At the DFT (r2SCAN) level, W migration by the vacancy mechanism in RhAl in Pm-3m (on Rh's site, paired with a vacancy of Rh) (remark: this method missed its lab check) shows a diffusion activation energy at constant vacancy concentration of 3.79 eV.

According to rev-vdW-DF2//r2SCAN+rVV10, the reaction HBr(g) → HBr(surface, split or whole) on TiO₂(001) (anatase, initially bare) after HBr adsorption to a surface coverage of 5.5 per square nanometer (1.28 nm² slab cell) (remark: not checked against measurements; a rebuilt layer, which a real surface needn't reach; the starting surface has a lower form) has a ΔEr averaged over coverage from 0 to this value of -1.33 eV and a mean ΔE_rxn from 3.1 nm⁻² up to this coverage of -0.82 eV.